DFT results

We ran PET-OMat-S (machine-learned potential) on tetragonal In2Mn (P4/mmm) and found that its highest zone-center phonon frequency of the computed cell is 258.2 1/cm.
We ran PBEsol on orthorhombic CuGaSSe (I212121) and found that its highest zone-center phonon frequency of the computed cell is 327.5 1/cm.